DFT results

formula & space group & system & method & theoretical band-gap energy [eV] \\
\hline
Cd$_{2}$HgMgS$_{4}$ & #121 & (001) biaxial strain, ε$_{∥}$ = +1%, ε$_{⊥}$ = 0 & DFT-HSE06 & 2.10 \\
O$_{6}$PdSr$_{2}$Te & #12 & - & DFT-PBEsol & 1.36 \\